DFT results

Task: estimate the PBEsol result for Na4Zr2Se3S3 (#8) (remark: doubtful).
Answer: static k value 22.9

Task: estimate the PBEsol result for RbMgH2F (#123).
Answer: static k value 8.4

Task: estimate the PBEsol result for K3TaSe3S (#8).
Answer: static k value 7.9

Q: What does r2SCAN give for GaVO4 (#13)?
A: The static k value is 34.6.

Task: estimate the r2SCAN result for BaSeBr (#71) (ε = -4.5% along [010], all other strain components zero).
Answer: static k value 6.8

Q: What does r2SCAN give for GaAl4P5 (#119)?
A: The static k value is 9.9.

Task: estimate the r2SCAN result for CuBS2 (I-42d) (+3% biaxial strain in the (110) plane, other dimensions held).
Answer: static k value 9.6

Task: estimate the PBEsol result for InAl4GaN6 (#8).
Answer: static k value 9.7

Q: What does PBEsol give for ZnAlBS4 (#82)?
A: The static k value is 8.3.

Q: What does PBEsol give for RbCdGaBr6 (#149)?
A: The static k value is 8.0.

Task: estimate the PBEsol result for K2CaCdP2 (#115) (remark: doubtful).
Answer: static k value 13.2

Q: What does r2SCAN give for CdZn3SeTe3 (#160) (pressurized to 2 GPa)?
A: The static k value is 10.0.

Q: What does PBEsol give for La2SeSHF (#156) (1/1 SL)?
A: The static k value is 16.7.

Task: estimate the r2SCAN result for Cs2K2NaLi3Te4 (#42).
Answer: static k value 9.1

Task: estimate the PBEsol result for Sr6As3P (#8) (remark: doubtful).
Answer: static k value 17.7

Task: estimate the PBEsol result for Mg3Zn2Te5 (#119).
Answer: static k value 9.3